| Compound | Space group | Method | Refractive index at 589 nm (across c) | Refractive index at 589 nm (along c) |
|---|---|---|---|---|
| CdZnSe₂ | P4̄m2 | r2SCAN+rVV10 shifted to the HSE06 gap | 2.74 | 2.80 |